crystal & space group & case & theory & remark & result \\
\hline
ScPtAl & Pnma, No. 62 & neutral aluminum interstitial (Al$_{\mathrm{i}}$), 24-atom simulation cell, with respect to the elemental phases & AM05 & doubtful: it includes the strain energy of another functional's geometry & defect formation energy 1.66 eV \\
Rb$_{2}$NaHgF$_{6}$ (1 0 0) & I4/m, No. 87 & 12.3 Å thick film & r2SCAN+SOC & - & workfunction 7.36 eV \\
MgScRhPd (1 1 0) & F$\bar{4}$3m, No. 216 & 11.2 Å thick film & vdW-DF3-opt1 & - & workfunction 4.19 eV \\
AgCuGa4 & P4/mmm & (101) surface, 13.7 Å film & r²SCAN & - & DOS near E$_{F}$ (about ±0.2 eV) 0.334 states/eV per atom \\
RbSnCl$_{3}$ & P2$_{1}$/m, No. 11 & - & LDA & - & volume 28.9 Å3/atom \\
corundum-type Ti2O3 & R-3c & Sc substituting for Ti, 1 in 16 & GFN1-xTB (tight binding) & - & DOS near E$_{F}$ (about ±0.4 eV) 1.839 states/eV per atom \\
La$_{3}$Y$_{5}$O$_{12}$ & Pm, No. 6 & - & MACE-MPA-0 (machine-learned potential) & - & v$_{t}$ (polycrystal) 2.729 km/s; Debye temperature from elastic constants 375.6 K \\
TiNb$_{3}$Al$_{12}$ & Im$\bar{3}$m, No. 229 & - & OFR2 & - & ΔH$_{f}$ -0.32 eV/atom \\
Sr$_{3}$LaFe$_{4}$O$_{12}$ & Im$\bar{3}$m, No. 229 & - & mBEEF & doubtful & spin polarization ratio near the Fermi energy -10.44 % \\
HfCo$_{4}$Ag & F$\bar{4}$3m, No. 216 & - & r²SCAN & - & lattice parameter a 6.829 angstrom \\
MgGaAs (1 0 0) & C2, No. 5 & 14.8 Å thick film & r2SCAN+rVV10 & - & specific surface energy 0.68 J/m^2 \\
BaAgI$_{3}$ & C2/m, No. 12 & - & MACE-MPA-0 (machine-learned potential) & - & ΔH$_{f}$ -1.30 eV/atom \\
Ba5SrTi4O14 & Amm2 & - & HSE06 & - & crystal density 5.914 g/cm3; mean distance to the closest neighbouring atom 2.155 angstrom; lattice parameter a 5.623 angstrom; unit-cell parameter b 5.623 angstrom; lattice parameter c 21.13 angstrom; mean Sr–neighbor distance (9 nearest neighbors) 2.732 angstrom \\
Li$_{4}$V$_{4}$Os$_{4}$Sn$_{3}$Pb & P$\bar{4}$3m, No. 215 & - & SOGGA & - & volume 14.6 Å3/atom \\
TaW$_{6}$ (10$\bar{1}$0) & R$\bar{3}$, No. 148 & 3.4 Å thick film & r2SCAN+D3(BJ) & doubtful: it includes the strain energy of another functional's geometry & specific surface energy 3.99 J/m^2 \\
Sc$_{6}$GeS$_{5}$ & C2/m, No. 12 & phosphorus dopant on a sulfur site (P$_{\mathrm{S}}$) (site 3 of 3), 1 out of 20 & LDA & - & DOS near E$_{F}$ (about ±0.4 eV) 0.447 states/eV per atom \\